Computed values

With r²SCAN on HSE06 geometries, we obtain for a nearest-neighbor F_O–Ge_Si pair in alpha-quartz O₂Si in P3₂21 (charge 0, spin 1/2, about C1 symmetry, nucleus: O with 2 Si at 1.62 Å, 3.24 Å from the atom with the most spin) (remark: in a test radical the isotropic part was over 25% off the all-electron value) a Fermi contact hyperfine coupling a_iso of ¹⁷O of -11.7 MHz and a ¹⁷O anisotropic hfi parameter (A∥ − a)/2 of -2.20 MHz.